With B3LYP-D4/C-PCM, we obtain for the intermediate in the aqueous cleavage of the Si-Ge bond of SiH2(GeH3)-GeH3 (a cluster model of SiGe) by HF (2 further explicit waters, etchant at 1 mol/L, associative path; at this point: adduct) a Si–Ge(leaving group) distance of 2.624 angstrom, an internuclear separation R(Si–F) of the new bond of 1.755 angstrom and a bond angle between the newly attached and departing groups of 176 degrees. Calculations on the second transition state in the aqueous oxidation of the Si-Ge bond of SiF3-Ge(GeH3)3 (a cluster model of SiGe) by HO2⁻ (3 further explicit waters, etchant at 1 mol/L, multistep oxidation; at this point: Ge-O forms, Si-Ge breaks, O-O breaks and H transfer) with B3LYP-D4/C-PCM yield a Si–Ge(leaving group) distance of 2.543 angstrom and an imaginary-mode frequency ν_i (magnitude) of 422 cm-1.